DFT results

1. bare Ru(0001) versus amorphous HfO2 with 6.7 OH per nm², initial uptake of (cyclopentadienyl)tris(dimethylamido)hafnium after the inhibitor iodoethane (100 Pa; a layer with a one-molecule gap in each cell wherever it stays), precursor at 10 Pa: transition-state theory on rev-vdW-DF2//r2SCAN+rVV10 (no better than guessing on published processes) (remark: this method missed its lab check on sticking probabilities; first steps on ideal surfaces, not a film's selectivity; one patch of a glass that a learned potential made; this approach missed its lab check on selectivity; uptake on Ru(0001) may be too high) log10 of the uptake rate on Ru(0001) over that on HfO2 (150 °C) -0.2, log10 of the uptake rate on Ru(0001) over that on HfO2 (250 °C) -1.9, log10 of the uptake rate on Ru(0001) over that on HfO2 (350 °C) -3.0